1. NiScSe in P4/nmm: r2SCAN+rVV10 enthalpy of formation -1.1 eV/atom
2. NaBaCd2GeBi in P21/m: r2SCAN+rVV10 G 25 GPa, elastic modulus 61 GPa
3. rhombohedral Y₂In₃N₅ in R3m: r²SCAN cell volume per atom 15 Å³ per atom
4. trigonal Cr₂CoGa in P3̄m1, compare: mixture: RPBE against the same mixture relaxed again E_RPBE(compound) − E_RPBE(competing-phase mixture) 33 meV atom⁻¹
5. BaCaGeTe4 in I-4: r2SCAN+rVV10 enthalpy of formation -1.1 eV/atom
6. cubic NiCu₇ in Fm3̄m: r²SCAN bulk modulus K 172 GPa
7. monoclinic PrZn₃GaN₄ in P2₁/m, non-spin-polarized: r²SCAN crystal density 6.67 g/cm3
8. tetragonal Fe₃CuAl₄ in I4/mmm: r²SCAN energy above the convex hull of competing phases 14 meV atom⁻¹, D(E_F) 0.49 per eV per atom
9. cubic AgInCr₄Se₈ in F4̄3m: HSE calculated min. direct gap 0.79 eV
10. LiMgSc5V2N8 in P31m, no spin: r²SCAN cell volume per atom 10 Å³ per atom
11. cubic YIn₃O₆ in Ia3̄: r²SCAN calculated E_g 2.3 eV
12. Co8NiGe in Cmmm: r²SCAN bulk modulus K 190 GPa